FeTaTi<sub>2</sub> in No. 40 by r2SCAN+rVV10 (remark: doubtful: the cells may differ in a second way, such as a distortion that only some of them made, so their differences needn't come from the stated change) → mixing energy relative to Ta<sub>3</sub>Fe and Ti<sub>3</sub>Fe in the Pm-3n structure -16.22 meV/atom